Computed values

* Tl2CeNp2Se6 (space group C2/m, No. 12): r²SCAN+rVV10 μ_Ce 0.83 Bohr magnetons, μ_Np 3.48 Bohr magnetons
* HfTaMoIr (space group F-43m, No. 216): r²SCAN total DOS at the Fermi energy calculated with SOC 0.18 per eV per atom
* MnAsTe4 (space group P2/m): HSE06 calculated VBM–CBM gap 0.00 eV
* Zr3NbRh2 (space group P4/mmm, No. 123): r²SCAN real part of the relative permittivity at 633 nm -7.8, imaginary part of the dielectric constant at a wavelength of 633 nm 21
* La3PtGa3 (space group C2/m): r²SCAN calculated fundamental gap including spin–orbit effects 0.00 eV
* BaPdO(AsO4) (space group C2/c, No. 15): r²SCAN magnitude of the As quadrupole coupling constant 49.9 MHz, highest As NQR frequency 26.5 MHz
* C6H12Cl4Hg2N4 (space group Fddd, No. 70): r²SCAN+rVV10 shifted to the HSE06 gap static refractive index n(0) 1.84, high-frequency relative permittivity 3.37, refractive index at 589 nm 1.88, Δn (long-wavelength limit) 0.110, birefringence at a wavelength of 589 nm 0.120, Abbe value 29
* Bi14O16(SO2)(SO4)4 (space group C2): r²SCAN bandgap (r2SCAN, SOC not included) 1.52 eV
* K3Mg20In14 (space group Pm-3m, No. 221): r²SCAN compression modulus 41 GPa
* Co2Te3O8 (space group C2/c, No. 15): r²SCAN+U net magnetic moment μ 0.00 μB per atom
* Pd8ZnAs2 (space group Cm, No. 8): r²SCAN average QTAIM atomic volume of Pd 16.0 Å^3, average QTAIM atomic volume of Zn 12.0 Å^3, average QTAIM atomic volume of As 14.2 Å^3
* C15H20Cl2N2Ru (space group P-1, No. 2): r²SCAN+rVV10 shifted to the HSE06 gap static refractive index n(0) 1.80, high-frequency relative permittivity 3.23, refractive index at 589 nm 1.84, Δn (long-wavelength limit) 0.095, birefringence at a wavelength of 589 nm 0.109, Abbe value 29